Computed values

HfW (Fd-3m) by SCAN+rVV10 -> volume per atom 17.5 Å^3/atom
TaCu (P4/nmm) by r2SCAN -> density 13.54 g/cc, average nearest-neighbor distance 2.630 Å, lattice parameter a 3.230 Å, lattice parameter c 5.750 Å, average nearest-neighbor distance at the 14-coordinate Cu site 2.845 Å
Lu2CuAu (Fm-3m) by r2SCAN (remark: without LO-TO splitting) -> top zone-centre optical mode 123 1/cm
B5P2AsBi2 (C2) by AFQMC -> cohesive energy Ec 4.373 eV atom⁻¹
Ti2CSi (Pmn2_1) by PET-OMat-S (machine-learned potential) -> lowest optical-branch frequency at the BZ center (negative for an imaginary mode) 169.6 1/cm
Na2AgBr3 (I4/mmm) by PBEsol -> volume per atom 24.7 Å^3/atom
KSrHgSb (F-43m) by WC -> volume per atom 31.8 Å^3/atom
MgZrIrTl (F-43m) by PBEsol -> elastic stiffness c44 79.36 GPa, VRH Poisson's ratio 0.384
Fe4SbAs (Imma) by r2SCAN (remark: doubtful) -> volume per atom 15.3 Å^3/atom
AlB2N3 (Cm), at a pressure of 4 GPa by LDA -> calculated smallest valence-to-conduction band gap at the same k-point 3.218 eV
SrGaAlS4 (P4/nbm) by PBEsol -> conduction-band effective mass 0.37 m₀
CsRbMg3SiAs4 (P2), +1.5% shear deformation between [010] and [100] by MS0 -> calculated smallest valence-to-conduction band gap at the same k-point 1.736 eV
Y2S2Te (Immm) by PBEsol -> volume per atom 29.2 Å^3/atom
Sc3MgO (Pm-3m) by SevenNet-l3i5 (machine-learned potential) -> volume per atom 18.0 Å^3/atom
NbWSi2C4 (P3m1) by r2SCAN -> E_form 0.05 eV atom⁻¹
Mo2BSn (P6_3/mmc) by SG4 -> E_form -0.20 eV atom⁻¹
HfTi3Ge2 (I4mm) by vdW-DF3-opt2 -> DOS within ~0.2 eV of EF 0.935 states/eV per atom
BaB2SnO6 (R-3), biaxially strained by -0.5% in the (0001) plane by PET-OMAD-S (machine-learned potential) -> volume per atom 12.9 Å^3/atom
LaPd5Sn2 (I4/mmm) by LDA (VWN) (remark: doubtful: it includes the strain energy of another functional's geometry) -> Pd3Sn–La3Sn mixing energy (Pm-3m endmembers as reference) -14.93 meV per atom
K3SbSe3 (R3m) by r2SCAN -> directionally averaged hole effective mass (harmonic mean) 1.103 m₀
Ra4S3O (C2/m) by r2SCAN -> volume per atom 32.1 Å^3/atom
LiTlInNbTe4 (I222) by PBEsol -> volume per atom 30.4 Å^3/atom
Au2Ga2Te3Se (C2), biaxially strained by -2.4% in the (001) plane by SevenNet-l3i5 (machine-learned potential) -> lowest optical-branch frequency at the BZ center (negative for an imaginary mode) 11.93 1/cm
Sr2Pt2Al (Immm), on the lattice of Sr2Pt2Sn by r2SCAN -> average nearest-neighbor distance 2.889 Å, average nearest-neighbor distance at the 4-coordinate Al site 2.656 Å
KAgHfF6 (P312) by PET-MAD-S 1.6 (machine-learned potential) -> E_form -3.23 eV atom⁻¹
Mg4AuCu (I422) by SOGGA11 -> E_form -0.34 eV atom⁻¹
Nb3Pd (Pm-3n) by r2SCAN -> density 9.246 g/cc, average nearest-neighbor distance 2.662 Å, lattice parameter a 5.172 Å, mean bond length at the Pd site for 12-fold coordination 2.891 Å
Ba2LaTaO6 (R-3), biaxially strained by +1.2% in the (10-10) plane by PBEsol (remark: without LO-TO splitting) -> top zone-centre optical mode 764 1/cm
RhAg3Zn4 (P4/mmm) by PBEsol -> volume per atom 14.6 Å^3/atom
BaPbSe2 (P6_3/mmc), with the lattice vectors of BaCaSe2 by MACE-MPA-0 (machine-learned potential) (remark: without LO-TO splitting) -> top zone-centre optical mode 185 1/cm
Cd4SSeTe2 (P-42m), +6.75% shear deformation between [001] and [100] by PBE0 -> calculated bandgap 1.73 eV
B-type yttria, +2.25% axial strain along [100] at fixed cross-section by DD-RSH-CAM -> calculated bandgap 7.04 eV [expt.: unstrained Y2O3 (Ia-3): band gap = 5.6 eV (approximate value)]